{"compound": "TiTa2Ru6Al3", "space_group": "P-3m1", "method": "HSE06", "electronic density of states near the Fermi level (within about 0.4 eV) [states/eV per atom]": 0.368}
{"compound": "Ni2AuIn2", "space_group": "P4/mbm", "system": "Zn substituting for In, 1 in 12", "method": "TM", "electronic density of states near the Fermi level (within about 0.4 eV) [states/eV per atom]": 0.541}
{"compound": "Ta13W3", "space_group": "Amm2", "method": "PBEsol", "electronic density of states near the Fermi level (within about 0.4 eV) [states/eV per atom]": 1.119}
{"compound": "Hf6C5", "space_group": "R-3m", "method": "HSE12s", "electronic density of states near the Fermi level (within about 0.4 eV) [states/eV per atom]": 0.380}